Computed values

Gd₄O₄Se₄Ti (#12) | r²SCAN | average QTAIM atomic volume of Gd 15.7 Å^3 | average QTAIM atomic volume of Ti 8.7 Å^3 | average QTAIM atomic volume of O 12.2 Å^3 | average QTAIM atomic volume of Se 34.0 Å^3
HfMgNi₂ (#123) | r²SCAN | mean Bader effective charge Q_B of Mg 1.55 e | mean Bader effective charge Q_B of Hf 1.44 e | mean Bader effective charge Q_B of Ni -1.49 e
IrNiO₆Rh (#163) | r2SCAN+U | theoretical electronic band gap E_g with SOC included 0.00 eV
Fe₃₁Si₁₂ (#150) | r²SCAN | theoretical electronic band gap 0.00 eV
CoLiO₄Pd (#74) | r2SCAN+U | modulus of rigidity (G) 72.1 GPa | elastic modulus 186 GPa | negative ratio of transverse to axial strain 0.29 | crystallographic density D_x 5.62 g/cm3 | modulus of hydrostatic compression 145 GPa | elastic anisotropy (universal index) 0.28
BaCuZn3 (Cmcm) | r²SCAN | 450 nm reflectance 60 % | 550 nm reflectance 61 % | 633 nm reflectance 64 % | 650 nm reflectance 65 %
AsIn₄Se₃ (#139) | r2SCAN+rVV10 | real part ε_1 of the complex permittivity for 633 nm light 2.5 | absorptive part ε_2 of the complex permittivity for 633 nm light 3.4
HfRh₂ (#65) | r²SCAN | 450 nm reflectance 50 % | 550 nm reflectance 51 % | 633 nm reflectance 53 % | 650 nm reflectance 53 %
LiBaEuO3 (Cmcm) | r²SCAN | Ba NQCC (absolute value) 24.7 MHz | highest ν_NQR(Ba) 12.4 MHz
HfMn₉Mo₂ (#8) | r²SCAN | elastic tensor component C46 1.8 GPa
La₆NZn₂ (#14) | r²SCAN | ρλ along the worst axis 58.4 ×10⁻¹⁶ Ω m² | transport spin polarization 49 %
CsPbHoBr6 (P312) | HSE06 (remark: 4f levels left out) | theoretical electronic band gap 4.89 eV